Simulation summary

Interstitial H in α-Al2O3 (space group R-3c) (in the lowest form on its migration path) was studied in GGA-PBEsol (remark: not checked against measurements), where its lowest principal value of the force dipole tensor at defect charge q = -1, Fermi level at the top of the valence band (positive when it dilates the crystal) equals -5.2 eV, its middle principal elastic dipole moment at charge -1, Fermi level at VBM (sign convention: positive expands the crystal) equals 15.4 eV and its largest elastic dipole eigenvalue at charge -1, Fermi energy at the valence-band maximum (positive if the lattice expands) equals 15.4 eV.
Te on O's site in monoclinic HfO2 (space group P21/c) (in its lowest form at each charge) was studied in r²SCAN (remark: the supercell may bias an open shell's anisotropy; not checked against measurements), where its lowest principal value of the force dipole tensor at defect charge q = -1, Fermi level at the top of the valence band (positive when it dilates the crystal) equals 10.6 eV, its middle principal elastic dipole moment at charge -1, Fermi level at VBM (sign convention: positive expands the crystal) equals 21.2 eV and its largest elastic dipole eigenvalue at charge -1, Fermi energy at the valence-band maximum (positive if the lattice expands) equals 40.2 eV.
Within r²SCAN, As on Si's site next to a vacancy of Si in 4H-SiC (space group P63mc) (in the lowest form on its migration path) (remark: a rival form or path lies close; not checked against measurements) is found to have a lowest principal value of the force dipole tensor at defect charge q = +1, Fermi level at the top of the valence band (positive when it dilates the crystal) of -27.3 eV, a middle principal elastic dipole moment at charge +1, Fermi level at VBM (sign convention: positive expands the crystal) of -1.2 eV and a largest elastic dipole eigenvalue at charge +1, Fermi energy at the valence-band maximum (positive if the lattice expands) of 2.9 eV.
The arsenic–fluorine complex (AsN–FN) in α-GaN (most stable geometry for each charge state) was studied in r²SCAN (remark: not checked against measurements), where its P_min (q = 0), lowest principal value of the elastic dipole tensor P_ij (P > 0 for expansion) equals 16.5 eV, its second-largest principal component of the elastic dipole tensor for charge state 0 (positive if the defect expands the lattice) equals 30.2 eV and its highest principal component of the elastic dipole tensor, P_max (charge state 0, positive for expansion of the host) equals 35.7 eV.